Task: estimate the BEEF-vdW result for Cl substituting for N (6-fold site) in Ca3Ta3WN8 (R-3m) (1 in 16) (remark: doubtful: it includes the strain energy of another functional's geometry).
Answer: substitutional energy 3.26 eV